Calculated properties

a-Al2O3/a-SiO2 interface with a nearby oxygen vacancy, 5.2 Å into the amorphous Al2O3 from interface 1, total charge +1, reaction: H in the O vacancy → the vacancy + H on a nearby anion; HSE06 (remark: one path at one site in one model; not checked against measurements); forward activation energy: 3.18 eV
pristine Cu(111), HfCl4 adsorbed on a full inhibitor layer of acetic acid (bound by AcOH → C2H3O2* + ½ H2; 6.7 per nm²), less one molecule per cell,, supercell area 1.48 nm², p_gas = 10 Pa; transition-state theory on rev-vdW-DF2//r²SCAN+rVV10 (remark: not checked against measurements; the inhibitors move aside, over an unknown barrier; with estimated vibrations); log10 θ_eq of the intact molecule at 250 °C, neglecting reactions: 0.0
fourth intermediate in the aqueous cleavage of the Si-N bond of Si(CH3)(NH2)2-NHSiH3 (a cluster model of SiCN) by HF, 3 further explicit waters, etchant at 1 mol/L, associative path; at this point: adduct; B3LYP-D4/C-PCM; Si–N distance to the leaving group: 1.810 Å
near-interface N dangling bond back-bonded to three Ga atoms in Al2SiO5/GaN(0001), 1.1 Å into the GaN from interface 2, the N face, (000-1), of GaN against Al2SiO5, total charge 0, reaction: N• + H2 → N-H + H; RPBE (remark: one path at one site in one model; the start was held apart, and is no minimum; the released atom ends up bonded, not free; not checked against measurements); energy change of the reaction (products minus reactants): -0.69 eV
reactant complex of the gas-phase reaction MoH2Cp2 + Si(OH)2(OSiH3)2 → MoH(OSi(OH)(OSiH3)2)Cp2 + H2, singlet; second reactant: a molecular model of a geminal silanol; surface modeled: silica; ωB97X-D3(BJ); interatomic distance for the H-H bond made in the reaction: 1.92 Å; H–H Mayer bond order (bond formed in the reaction): 0.00
gas-phase dissociative ionization e⁻ + Ru(Me-amd) → Ru⁺ + Me-amd + 2 e⁻, Me-amd: N,N'-dimethylacetamidinato; B2GP-PLYP-D3(BJ)//ωB97X-D3(BJ) (remark: not checked against measurements; a ground state's spin is unsure; an atom's spin-orbit lowering may be too small); E_th (thermochemical, 0 K): 10.12 eV
amorphous Si36O75H6 cell representing SiO2 with one OH per six silicon atoms, reaction Si-O + H2O → Si-OH + H-O of one molecule with one Si-O bond, attack on the Si of an SiO4 unit at one 1.63 Å bond chosen for a low saddle point, leaving O shared by 2 Si with a bridging angle of 138°; r²SCAN+rVV10 (remark: this method missed its lab check on reaction energies; the glass is a bond-switching model); reaction energy ΔE referenced to the isolated molecule and the bare glass, negative if favorable: -0.31 eV
electron-impact fragmentation of SbO2Br gas into the cation SbOBr⁺ and the atomic anion O⁻; ωB97M-V//ωB97X-D3(BJ) (remark: not checked against measurements; unsure, as CCSD(T) disagrees); E_th (thermochemical, 0 K): 10.34 eV
Si nitride Si-N bond cleavage by F⁻ (SiF3-NHSiH3 cluster, water as solvent), 1 further explicit water, etchant at 1 mol/L, associative path; PBE0-D3(BJ)/SMD//B3LYP-D4 (remark: this method missed its lab check; the change with temperature is unreliable; another path, with a much lower barrier, may be taken instead; with so few waters the separated reactants lie too high, so the etchant seems too reactive; ωB97M-V's Si-N barriers are far below those from measured etch rates); log10 of the Eyring rate constant per bond (s⁻¹) at 80 °C and 1 M etchant: 2.7
N_O in amorphous Ga-Zn oxide (Ga:Zn = 5:1), relative to half a molecule each of N2 and O2, electron chemical potential at the CBM, O site originally bonded to Ga at 1.85, 1.85 and 1.89 Å; r²SCAN (remark: a learned potential made the glass; not checked against measurements, and a related check on crystals missed; one site in one model); energy of formation for charge state +1: 5.28 eV; energy of formation for charge state -1: 3.22 eV
adsorbed CHC layer on the Si-terminated (210) surface of HfSi (lattice constants b < c < a), surface cell area 1.07 nm²; rev-vdW-DF2 (remark: not checked against measurements); ΔE_f per adsorbate at 0.9 nm^-2 vs. CH4(g) and H2(g), mean: 2.87 eV; ΔE_f per adsorbate at 1.9 nm^-2 vs. CH4(g) and H2(g), mean: 2.89 eV; ΔE_f per adsorbate at 2.8 nm^-2 vs. CH4(g) and H2(g), mean: 2.88 eV; ΔE_f per adsorbate at 3.7 nm^-2 vs. CH4(g) and H2(g), mean: 2.90 eV; ΔE_f per adsorbate at 4.7 nm^-2 vs. CH4(g) and H2(g), mean: 3.05 eV; ΔE_f per adsorbate at 5.6 nm^-2 vs. CH4(g) and H2(g), mean: 3.12 eV
N_O in amorphous In-Zn oxide (In:Zn = 1:1), O site, d(O–Zn) = 1.97, 1.98, 2.02 Å and d(O–In) = 2.21 Å in the defect-free cell; DD-PBE0 (remark: a learned potential made the glass; not checked against measurements, and a related check on crystals missed; one site in one model); charge-state transition level (+1/−1) under the CBM: 0.86 eV; charge-state transition level (+1/−1) referenced to the VBM: 1.67 eV
B substituting for one Mo atom at a depth of 1.2 Å in Si-terminated hexagonal MoSi2(10-11), B moves off-site on relaxation; RPBE on rescaled rev-vdW-DF2 geometries (remark: the same calculation in rev-vdW-DF2 missed its lab check on pure metals; a host atom moved far off its site; metastable, as the impurity lies lower away from the site); E_form(B_Mo) with respect to BH3(g) − 3/2 H2(g) and solid Mo: 2.01 eV
atomic Al adlayer on Ni(111), surface cell area 0.85 nm²; rev-vdW-DF2 (remark: at best metastable in rev-vdW-DF2; lies above a mixture of thinner and denser layers in rev-vdW-DF2); work function at a coverage of 16.5 per nm²: 4.44 eV
the third transition state in the aqueous cleavage of the Si-F bond of Si(OH)F2-F by acid hydrolysis with H3O⁺, 3 further explicit waters, etchant at 1 mol/L, associative path; at this point: Si-F breaks and H transfer; B3LYP-D4/C-PCM; Si–F distance to the leaving group: 2.253 Å; imaginary frequency (absolute value): 233 cm-1
amorphous oxide with a metal composition of In:Ga:Zn = 4:2:3, Ga atom (neighbours O at 1.81, 1.81 and 1.97 Å; H at 1.58 Å; nearest metal In at 2.91 Å; 1.58 Å from the defect) at an O vacancy holding one H (charge +1; as H on metal; the missing O was bonded to 1 In, 1 Ga and 1 Zn; nearest metals Ga at 2.0 Å, Zn at 2.0 Å, In at 2.2 Å, In at 3.2 Å and In at 3.3 Å); LAK on r²SCAN geometries (remark: such values missed their lab check; a learned potential made the glass; includes a lasting rearrangement of the glass); ⁷¹Ga NMR quadrupolar coupling parameter C_Q: 27.1 MHz; quadrupolar asymmetry parameter η_Q: 0.48
Ruddlesden-Popper Ba2HfO4, (001) film at +2% biaxial strain, space group P42/ncm; PBEsol (remark: not checked against measurements; functionals give different space groups); calculated energy gap: 3.26 eV
the aqueous cleavage of the Si-O bond of SiH3-OH by HF2⁻, 3 further explicit waters, etchant at 1 mol/L, associative path; PBE0-D3(BJ)/SMD//B3LYP-D4 (remark: this method missed its lab check; no saddle was found, so a constrained structure stands in for it); ΔG(separated reactants → Si-O cleavage TS3) at 25 °C: 31.3 kJ/mol
first transition state in the aqueous cleavage of the Si-N bond of Si(NH2)3-N(SiH3)2 (a cluster model of silicon nitride) by water, 3 further explicit waters, in pure water, associative path; at this point: Si-O forms; ωB97M-V/SMD//B3LYP-D4; Wiberg bond order between the central Si and the leaving N: 0.72; IAO charge on the central Si atom: 1.73 e; IAO partial charge of the leaving nitrogen atom: -1.32 e; Wiberg bond order of the Si–O bond being formed: 0.13
Ge, substitutional chlorine (Cl_{Ge}); r²SCAN (remark: this charge state isn't settled); Bader charge of the Cl atom in charge state -2: -0.66 e
hydroxylated m-ZrO2(-111) with 4.5 bridging OH/nm², HfCl4 adsorbed on a full inhibitor layer of butylphosphonic acid (bound by BuPO3H2 + OH* → PC4H10O3* + H2O; 4.5 per nm²), less one molecule per cell,, supercell area 1.33 nm², p_gas = 10 Pa; transition-state theory on rev-vdW-DF2//r²SCAN+rVV10 (remark: not checked against measurements; a better pose may have been missed; the reference layer relaxed to a lower form; with estimated vibrations); log10 θ_eq of the intact molecule at 250 °C, neglecting reactions: -9.4
Ta in Im-3m, Hf on Ta's site at the coherent twin boundary on (112), after sliding sideways from the ideal structure; RPBE on r²SCAN geometries (remark: not checked against measurements); ΔE_seg (site adjacent to the fault plane, nearest position, negative = segregation favored): -0.129 eV
N on O's site in amorphous Ga-Zn oxide (Ga:Zn = 1:5), charge +1, as N bonded to an O, with O bonded to Zn at 1.89 Å, Zn at 1.89 Å, and N bonded to Zn at 1.92 Å, Zn at 1.93 Å, Zn at 1.96 Å; r²SCAN (remark: a learned potential made the glass; the holes would rather be in the valence band); O–N distance: 1.507 Å; ω_max of the defect (harmonic, host fixed): 811 cm-1; Bader charge on that O atom: -0.90 e; Bader charge on that N atom: -0.84 e
clean cobalt (0001) surface, ordered monolayer of the amine C8H19N (R-NH2 → RNH2*, R = octyl), packing density 3.81 molecules/nm², 1 per supercell; rev-vdW-DF2 (remark: not checked against measurements; uncertain by about 0.2 μB); m_spin(coated FM slab) − m_spin(uncoated FM slab): -0.2 μB per molecule
CH3Cl adsorbed on Si-terminated NiSi2(111); rev-vdW-DF2 (remark: this method missed its lab check); adsorption energy E_ads (negative = bound): -0.26 eV; formation energy (gas-phase references: CH4, HCl, H2): 0.59 eV
regular silicon–oxygen bond near the interface of amorphous SiO2 deposited on amorphous InGaZnO4 (model 2), 2.1 Å into the amorphous SiO2 from interface 1, total charge 0, reaction: Si-O + H2 → Si-H + H-O; r²SCAN+rVV10 (remark: one path at one site in one model; may include a change elsewhere in the stack; the reactants have a lower arrangement; not checked against measurements); forward activation energy: 2.51 eV; energy change of the reaction (products minus reactants): 1.53 eV
gas-phase TS connecting the reactants HfCl4 and HOSiH2OSiH2OH with the products Hf(OSiH2OSiH2OH)Cl3 and HCl, singlet path; second reactant: a molecular model of a pair of neighbouring silanols; surface modeled: silica; ωB97X-D3(BJ) (remark: another of the model's groups binds in the highest saddle, which may lie too low); imaginary frequency ν‡ (absolute value): 372 cm-1; internuclear distance R(Hf–O) of the additional bond between the two reactant fragments: 2.32 Å; Mayer bond order (MBO) of the additional Hf–O bond linking the reactants: 0.35; total Hirshfeld charge of the reactant 1 fragment: -0.09 e
rutile TiO2, iron on the titanium site (Fe_{Ti}), charge +1, spin 3/2, about C2v symmetry, nucleus: O with 3 Ti at 1.92 to 2.03 Å, 3.54 Å from the atom with the most spin, mean of 2 alike; r²SCAN on HSE06 geometries (remark: this charge is never the stable one; the ground state is unsure; the sign means little, as η is near 1); nuclear quadrupole coupling constant of ¹⁷O: -1.35 MHz
ferroelectric LiTaO3 in R3c, As on O's site, in the growth that favours it most, with chemical potentials relative to the elements of 0 eV for As and -3.86 eV for O; r²SCAN with HSE06 band edges (remark: not checked against measurements); defect formation energy of the +3 charge state for E_F at the valence band edge: -6.96 eV; defect formation energy of the +2 charge state for E_F at the valence band edge: -2.62 eV; defect formation energy of the +1 charge state for E_F at the valence band edge: 0.71 eV; defect formation energy of the 0 charge state for E_F at the valence band edge: 4.67 eV; defect formation energy of the -1 charge state for E_F at the valence band edge: 8.59 eV
BH2N(CH3)2* fragmentation step giving N(CH3)2* + BH2* on an Mo(111) slab; r²SCAN+rVV10//rev-vdW-DF2 (remark: the same calculation in rev-vdW-DF2 missed its lab check); activation barrier relative to the adsorbed reactant: 0.59 eV; apparent activation barrier, referenced to the gas-phase reactant: -1.63 eV
bare W(110), reaction Ru(EtCp)2 → C14H17Ru* + H* (by C-H scission; Ru(EtCp)2 = bis(ethylcyclopentadienyl)ruthenium) at a full inhibitor layer of (dimethylamino)trimethylsilane (bound by SiMe3(NMe2) → SiC5H14N* + ½ H2; 2.0 per nm²), less one molecule per cell,, 1.48 nm² cell, gas at 10 Pa; transition-state theory on optB88-vdW//r²SCAN+rVV10 (remark: not checked against measurements; other bonds change too; with estimated vibrations); log10 of the back-reaction rate constant in s⁻¹ at 250 °C: 3.9; log10 of the fraction of impinging molecules that react at 250 °C: 0.0
5-layer stack of BN in Ab Ca Ac Ca Ab stacking, stacking sequence read from the bottom up, capital letters denote anions; rev-vdW-DF2 (remark: not checked against measurements); difference in mean electrostatic potential at the atomic sites (layer 2 minus layer 1, counted from the bottom): -105.0 mV; difference in mean electrostatic potential at the atomic sites (layer 3 minus layer 2, counted from the bottom): -0.6 mV; difference in mean electrostatic potential at the atomic sites (layer 4 minus layer 3, counted from the bottom): 0.6 mV; difference in mean electrostatic potential at the atomic sites (layer 5 minus layer 4, counted from the bottom): 105.0 mV